Comparing methods with experiment: density

### K2Ca(SO4)2·H2O (P21/m)
| source | value | notes |
|---|---|---|
| r2SCAN+rVV10 | 2.67 g/cm³ | calculated |
| r²SCAN | 2.6 g/cm³ | calculated |
| measured | 2.603 g/cm³ | syngenite |
| measured | 2.5707 g/cm³ | syngenite, 298 K, X-ray diffraction |

### LuBe13 (Fm-3c)
| source | value | notes |
|---|---|---|
| r²SCAN | 3.77 g/cm³ | calculated |
| measured | 3.681 g/cm³ | X-ray density |

### 1T-SnSe2 (P-3m1)
| source | value | notes |
|---|---|---|
| vdW-DF-cx | 5.96 g/cm³ | calculated |
| PBEsol | 5.943 g/cm³ | calculated |
| r2SCAN+rVV10 | 5.82 g/cm³ | calculated |
| measured | 6.01 g/cm³ | trigonal |

### BaI2 (Pnma)
| source | value | notes |
|---|---|---|
| LDA | 5.617 g/cm³ | calculated |
| PBEsol | 5.368 g/cm³ | calculated |
| r2SCAN+rVV10 | 4.53 g/cm³ | calculated |
| measured | 5.15 g/cm³ | orthorhombic, 298 K |
| measured | 5.1 g/cm³ | 298 K |